Computed values

Task: estimate the rev-vdW-DF2 result for XeF₂ on the 0.5 ML threefold-O (2×1) precovered Mo(110) surface (coverage 0.89 per nm², reacted: split into Xe (unbound) and 2 × F (on Mo), 2 Xe-F bonds opened).
Answer: minimum F-Mo distance between adsorbate F and surface Mo 2.11 angstrom